Crystal & Symmetry & Case & Method & Remark & Result \\
\hline
YCd$_{2}$BiO$_{6}$ & R3 & neutral vacant Bi site (Va$_\text{Bi}$), 40 atoms/cell & TASK & - & total spin magnetic moment of the cell 4.997 μ_B; maximum site-projected spin moment 0.762 μ_B \\
SrNiAl$_{2}$ & R-3m & - & r²SCAN & - & volume per atom 21.9 Å³ per atom \\
(1 0 0) TaIrO$_{4}$ surface & C2/m & 11.9-Å-thick slab & HSE06 & - & calculated band gap 2.56 eV \\
Nb2TaMo3W3 & Cm & - & HISS & doubtful: it includes the strain energy of another functional's geometry & ΔE$_{mix}$ vs. C2/m Nb$_{2}$TaW$_{6}$ and C2/m Nb$_{2}$TaMo$_{6}$ -4.733 meV/atom \\
TaSn$_{4}$Se$_{10}$ & P-3m1 & substitutional Nb impurity at the Sn site (Nb$_\text{Sn}$) (site 2 of 2), 1 out of 12 & HSE06+D3(BJ) & - & average DOS within approximately ±0.4 eV of the Fermi level 0.161 states/eV per atom \\
DyIr2Si2 & I4/mmm & - & HSE06 & - & calculated band gap 0.00 eV \\
CdHgMgO$_{3}$ & Cc & - & MACE-MPA-0 (machine-learned potential) & - & polycrystalline shear wave velocity 1.903 km/s; elastic-constant Debye temperature T$_{D}$ 255.6 K \\
PH4I & P4/nmm & Mo substituting for P, 1 in 8 & rVV10 & - & energy of substitution 3.97 eV \\
CaBi2ZrO6 & R3 & neutral Ca interstitial, 30-atom cell & AM05 & - & calculated maximum bandgap in the neighbourhood of the Fermi energy 1.316 eV; calculated energy gap between occupied and unoccupied states 1.316 eV \\
Ba2Sr6Ca & C2/m & (001) surface, 11.9 Å film & r2SCAN+SOC & doubtful: it includes the strain energy of another functional's geometry & surface formation energy 0.42 J m-2 \\
Ca4Ga2N & I41/amd & (110) surface, 8.4 Å film & HISS & - & work function 2.62 eV \\
(1 1 0) CaYS$_{2}$ surface & P4/mmm & 11.0-Å-thick slab & HSE06 & - & average DOS within approximately ±0.2 eV of the Fermi level 0.206 states/eV per atom \\
A15 Nb$_{3}$Au & - & substitutional Pt impurity at the Nb site (Pt$_\text{Nb}$), 1 out of 24 & r2SCAN+SOC & doubtful: it includes the strain energy of another functional's geometry & energy of substitution -0.89 eV \\
YRhInGa4 & P4/mmm & Sn substituting for Ga, 1 in 16 & r²SCAN & - & average DOS within approximately ±0.4 eV of the Fermi level 0.296 states/eV per atom \\
(1 0 0) CrRh$_{8}$ surface & I4/mmm & 8.0-Å-thick slab & r²SCAN & - & work function 4.36 eV \\
Ta$_{14}$AuS$_{2}$ & R-3 & substitutional Cl impurity at the S site (Cl$_\text{S}$), 1 out of 4 & r²SCAN & - & average DOS within approximately ±0.4 eV of the Fermi level 0.639 states/eV per atom \\
(1 1 0) MgRh$_{2}$In surface & Fm-3m & 6.6-Å-thick slab & r²SCAN & - & work function 4.50 eV \\
LaAlTa$_{2}$O$_{8}$ & Cm & substitutional F impurity at the O site (F$_\text{O}$) (site 4 of 8), 12.5% F substitution & r2SCAN+D3(BJ) & doubtful & total spin magnetic moment of the cell 0.333 μ_B; maximum site-projected spin moment 0.076 μ_B \\
Zn$_{2}$SiO$_{4}$ phase II & - & substitutional Mn impurity at the Si site (Mn$_\text{Si}$), 1 out of 4 & r²SCAN & - & total spin magnetic moment of the cell 2.999 μ_B; maximum site-projected spin moment 2.752 μ_B \\
ScIn$_{5}$N$_{6}$ & P3m1 & neutral vacant In site (Va$_\text{In}$) (site 5 of 5), 36-atom simulation cell, with respect to the elemental phases & MACE-MPA-0 (machine-learned potential) & - & defect formation energy 4.30 eV \\
(1 0 0) La$_{2}$Rh$_{2}$In surface & P4/mbm & 3.8-Å-thick slab & r²SCAN & - & average nearest-neighbour interatomic distance 2.567 Å; slab thickness between the outermost nuclei 3.070 Å; minimum interatomic distance 2.547 Å \\
CdZn$_{6}$Te$_{7}$ & R3m & - & HSE06 & - & calculated maximum bandgap in the neighbourhood of the Fermi energy 1.845 eV; calculated energy gap between occupied and unoccupied states 1.845 eV \\
ScBi$_{4}$SbTe$_{9}$ & Cm & - & MS-B86bl & - & calculated direct band gap 0.901 eV \\
PdAu$_{6}$In$_{2}$ & C2/m & - & optB88-vdW & doubtful: it includes the strain energy of another functional's geometry & enthalpy of formation -0.15 eV atom⁻¹ \\
Pd3PtAu2Zn2 & I4mm & - & HSE03+SOC & - & calculated band gap 0.00 eV \\
CaMo$_{2}$O$_{4}$ & Imma & substitutional Cr impurity at the Mo site (Cr$_\text{Mo}$), 1 out of 8 & PBEsol & - & calculated energy gap between occupied and unoccupied states 0.000 eV \\
(0 1 0) MgZnTe$_{2}$ surface & Pna2$_{1}$ & 17.7-Å-thick slab & r²SCAN & - & surface formation energy 0.30 J m-2 \\
Hf$_{3}$AlC & Cmcm & - & PET-OMat-S (machine-learned potential) & - & B$_{0}$ 138 GPa \\
Zn3CuSn3SiP8 & C2 & - & PET-MAD-S 1.6 (machine-learned potential) & - & polycrystalline shear modulus in the Voigt-Reuss-Hill approximation 39.55 GPa; Young's modulus E in the Hill approximation 100.2 GPa; highest zone-center phonon frequency of the computed cell 421.0 cm⁻¹; ΔE$_{mix}$ vs. C2 Zn$_{4}$Sn$_{3}$SiP$_{8}$ and C2 Cu$_{4}$Sn$_{3}$SiP$_{8}$ -5.311 meV/atom; Poisson's ratio ν$_{H}$ in the Hill approximation 0.267; longitudinal wave speed c$_{L}$ in a polycrystal 5.353 km/s \\
Sc$_{3}$ZnN & Imma & substitutional Mo impurity at the Sc site (Mo$_\text{Sc}$) (13-fold site), 4.17% Mo substitution & HSE06 & - & calculated energy gap between occupied and unoccupied states 0.000 eV \\
Pd$_{3}$Ni$_{5}$Ge$_{4}$ & Pm & substitutional Cu impurity at the Pd site (Cu$_\text{Pd}$) (site 1 of 3), 1 out of 6 & r2SCAN+SOC & - & average DOS within approximately ±0.4 eV of the Fermi level 0.469 states/eV per atom \\
Mn5FeCo4 & P4/mmm & - & PBEsol & - & net spin moment 1.89 Bohr magnetons per atom \\